Within DFT-HSE06, cubic magnesium nickel oxide Mg3NiO4 (Pm-3m, cubic) (-1.5% uniaxial strain along [110]) is found to have a net spin moment of 0.00 μB/atom. Within DFT-PBEsol, rhombohedral BaCaBiSbO6 (R3, rhombohedral) is found to have a VRH shear modulus G of 56.07 GPa, an isotropic Young's modulus in the Voigt–Reuss–Hill (VRH) scheme of 146.0 GPa, a maximum zone-centre vibrational frequency of the computational cell of 643.7 cm-1, a ΔH_mix relative to Ca2BiSbO6 (R-3) and Ba2BiSbO6 (R-3) of 20.18 meV atom⁻¹, a Hill-averaged Poisson ratio of 0.302 and a polycrystalline P-wave velocity of 5.408 km s⁻¹. L12 Ni3Si was studied in DFT-r2SCAN (remark: without LO-TO splitting), where its highest Γ-point phonon frequency equals 338 cm-1. hexagonal Cs3BO3 (P63/m, hexagonal) was studied in MACE-MPA-0+D3(BJ) (machine-learned potential), where its lowest q = 0 optical phonon frequency ν_opt (minus sign if imaginary) equals 42.85 cm-1. Within B1WC, tetragonal MgAg2GeSe4 (I-4, tetragonal) (-0.8% uniaxial strain along [100]) is found to have a mean atomic volume of 25.0 Å^3/atom. Within DFT-r2SCAN, monoclinic Ba-Au-In compound Ba2AuIn3 (Cm, monoclinic) (+3% biaxial strain in the (001) plane) is found to have an a-axis lattice constant of 12.27 Å, a b of 5.218 Å, a c of 8.464 Å, a density of 7.010 g/cm³, a mean nearest-neighbour (NN) spacing of 3.161 Å and a minimum first-shell distance around In of 2.939 Å. Within DFT-r2SCAN, trigonal SrGeSeO6 (P312, trigonal) (on the lattice of SrGeTeO6) is found to have an εs of 11.3. Within DFT-PBEsol, tetragonal MgAg2GeS4 (P-42m, tetragonal) is found to have a bulk modulus B0 of 65 GPa. trigonal tantalum carbide Ta2C (P-31m, trigonal) was studied in DFT-r2SCAN, where its E_f equals -0.67 eV per atom. Experiment gives Ta2C (hexagonal) a formation enthalpy of -202.9 kJ/mol (298 K). Within DFT-PBEsol, hexagonal Mg-Pr-Zn compound MgPrZn (P-62m, hexagonal) is found to have a net spin moment of 0.84 μB/atom. Within SevenNet-l3i5 (machine-learned potential), Sc2Ni2Si (Immm) (-0.75% biaxial strain in the (001) plane) is found to have an elastic strain energy of 1.325 meV atom⁻¹ and an average of the two in-plane principal stresses (tension taken as positive) of -1.846 GPa. orthorhombic Ti-Co-Ir-Al compound Ti3Co2IrAl6 (Cmmm, orthorhombic) was studied in DFT-r2SCAN, where its density equals 6.054 g/cm³, its mean nearest-neighbour (NN) spacing equals 2.554 Å, its a-axis lattice constant equals 4.027 Å, its b equals 12.08 Å, its c equals 6.945 Å and its mean Co–neighbor distance (8 nearest neighbors) equals 2.486 Å.